Simulation summary

1. layered perovskite Sr2RuO4: r2SCAN+rVV10 spin moment of Ru 1.07 μB
2. RuO2 (Pa-3): SCAN spin moment of Ru 0.72 μB